Computed values

| crystal | symmetry | system | measured | method | calculated band gap [eV] |
|---|---|---|---|---|---|
| WAs2 | C2/m | +2.4% biaxial strain in the (010) plane, other dimensions held | - | HSE06 | 0.00 |
| ordered ZnSe₀.₇₅Te₀.₂₅ | Cm | - | - | GGA-PBEsol | 0.82 |
| magnesium selenide | R3m | under uniaxial strain of +1.6% in the [11̄00] direction, other dimensions fixed | unstrained MgSe (zinc blende, F-43m): band gap = 4.05 eV (300 K) | HSE12 | 3.85 |
| NaHf2N3 | P-3m1 | +1% biaxial strain in the (0001) plane, other dimensions held | - | WC | 1.94 |
| BaLaNi₂P₂ | P3̄m1 | at the lattice parameters of BaLaNi₂As₂ | - | TPSS | 0.00 |
| FrAu₂CuSe₂ | C2/m | under uniaxial strain of +1% in the [010] direction | - | HSE06 | 2.16 |
| MgNb2B6 | P6/mmm | - | - | HSEsol | 0.00 |
| Sr₆ZrSe₈ | Fm3̄m | at the lattice parameters of Ca₆ZrSe₈ | - | LDA | 1.46 |